First-principles data

PBEsol run on GdVO4 in I41/a, (001) surface, 11.3 Å film finished: max. atomic spin moment ms = 6.876 Bohr magnetons
PBEsol run on Pd2Ag7 in P-31m, (10-10) surface, 4.3 Å film (remark: doubtful) finished: vacuum work function = 4.46 eV
r2SCAN run on Zr6AgIn in Pm-3 finished: electronic DOS in a window of about ±0.4 eV centered on the Fermi energy = 0.927 states/eV per atom
r2SCAN+SOC run on Nb3Mo3SnGe in R3, neutral Ge_Mo center, 32-atom supercell finished: electronic DOS in a window of about ±0.4 eV centered on the Fermi energy = 0.527 states/eV per atom
HSE06 run on CoTi2Si2(100) slab in P4/mbm, thickness t = 8.8 Å (remark: doubtful: it includes the strain energy of another functional's geometry) finished: surface energy σ = 2.55 J m-2
PET-OMat-S (machine-learned potential) run on Hf2Ta3VC6(100) slab in C2/m, thickness t = 9.4 Å finished: surface energy σ = 3.07 J m-2
HSE12 run on ScZr8 in P6/mmm finished: electronic DOS in a window of about ±0.2 eV centered on the Fermi energy = 0.377 states/eV per atom
PBEsol run on RuCo2Ni3Al6 in I4mm, neutral V_Al center (site 2 of 3), relative to the pure elements, supercell of 24 atoms finished: formation enthalpy = 2.90 eV
r2SCAN run on MoMn2Al in Fm-3m (remark: doubtful) finished: E_f = -0.15 eV per atom
r2SCAN+D3(BJ) run on ε-indium monoselenide, Re_In center (site 2 of 2), 1 out of 16 (remark: doubtful) finished: total magnetization of the cell = 0.000 Bohr magnetons, max. atomic spin moment ms = 0.000 Bohr magnetons
r2SCAN+rVV10 run on Na3CoO2(100) slab in P42/mnm, thickness t = 13.9 Å (remark: doubtful: it includes the strain energy of another functional's geometry) finished: surface energy σ = 0.57 J m-2
HISS run on CaScCuSe3 in P21/m finished: calculated min. direct gap = 1.676 eV, mh* (harmonic average over directions) = 0.582 m_0